Computed values

non-crystalline HfO$_2$ with 6.7 surface OH groups per square nanometer, Ge2H6 adsorbed, 1.19 nm² cell by transition-state theory on ωB97M-V//r2SCAN+rVV10 (remark: not checked against measurements; one patch of a glass that a learned potential made) → E$_a$(molecular desorption, 250 °C) in the Arrhenius rate law 0.58 eV, decadic logarithm of the molecular desorption rate constant in s⁻¹ at 150 °C 8.6, decadic logarithm of the molecular desorption rate constant in s⁻¹ at 250 °C 9.9, decadic logarithm of the molecular desorption rate constant in s⁻¹ at 350 °C 10.8, decadic logarithm of the molecular desorption rate constant in s⁻¹ at 450 °C 11.4